Simulation summary

CaNiZn4 (P-6m2, no. 187); r²SCAN; phonon-limited basal-plane resistivity at room temperature: 22.54 μΩ-cm; phonon resistivity ρph parallel to c at room temperature: 11.82 μΩ-cm; e-ph coupling constant: 0.476; electronic mean free path at room temperature: 7.757 nm
Mn2PtB2 (Cmmm); mBEEF; cell volume per atom: 10 Å³ per atom